DFT results

gaseous TiH2Cl⁻, triplet, anion of: chlorodihydridotitanium by B2GP-PLYP-D3(BJ)//ωB97X-D3(BJ) (remark: the singlet is spin-contaminated, so the true gap is probably about twice this) => electronic energy of the singlet relative to the triplet 0.33 eV
SiO$_2$/4H-SiC (polar faces, model 4), C atom (bonded to 1 O at 1.47 Å and 3 Si at 1.87 to 1.92 Å; 0.8 Å into the 4H-SiC from the interface at the C face (000-1) of 4H-SiC) in a stack by HSE06 hybrid DFT (remark: one small model of the interface) => intrinsic-atomic-orbital (IAO) charge of C (ground state) -0.58 e
clean molybdenum (110) surface, reaction benzaldehyde → C7H5O* + H* (by C-H scission), 1.12 nm² cell by r2SCAN+rVV10 => Bader charge of the reacting C atom at the transition state 0.31 e, Bader charge of the reacting H atom at the transition state -0.18 e
Gd-doped polar orthorhombic Hf$_{0.5}$Zr$_{0.5}$O$_2$ (Pca2₁) with Gd on 6.25% of cation sites and charge-compensating vacancies on 1.56% of O sites, clamped to the polar phase's (001) plane at +1% biaxial strain, in its own lowest orientation, one quasi-random Hf15Zr15Gd2O63 cell by r2SCAN+rVV10 => volume per cation site 34.21 Å³, mean in-plane stress (positive if tensile) 2.3 GPa
hydroxyl-covered monoclinic HfO$_2$(-111) with OH densities of 2.3 nm⁻² (terminal) and 2.3 nm⁻² (bridging), surface Hf atom (bonded to 6 O, and to O of the adsorbate; 1.8 Å below the adsorbate-free surface's top heavy atom) beside intact adsorbed iPrOH, coverage 0.76 per nm² by r2SCAN ΔSCF on r2SCAN+rVV10 geometries (remark: its lab check passed, but had no case like this; less sure for a transition metal in a compound) => core-level Hf 4f7/2 binding-energy shift (relative to the substrate's own line) 0.16 eV, initial-state part of the Hf 4f7/2 shift (relative to the substrate's own line) 0.09 eV, final-state (screening) part of the Hf 4f7/2 shift (relative to the substrate's own line) 0.07 eV
gas-phase ion-pair formation e⁻ + TaCl4(NMe2) → TaCl3(NMe2)⁺ + Cl⁻ + e⁻ by B2GP-PLYP-D3(BJ)//ωB97X-D3(BJ) (remark: not checked against measurements) => thermochemical threshold energy at 0 K 6.67 eV
polar orthorhombic (Pca21) ZrO2 with In on 3.12% of the cation sites and Ta on 3.12% of the cation sites, stress-free, one quasi-random Zr30InTaO64 cell, uniform polarization reversal through the tetragonal structure by DFT-LDA (remark: not checked against measurements) => switching barrier 39.2 meV per formula unit, energy of the reversed state relative to the start, with the dopants left in place -0.6 meV per formula unit, spontaneous polarization (half the charge switched along c) 56.3 μC/cm²
Mn_4 on single-layer WS$_2$, unreacted with the surface by r2SCAN+rVV10 (remark: this method missed its lab check) => energy of the heaped or upright form less the flat-lying form -0.30 eV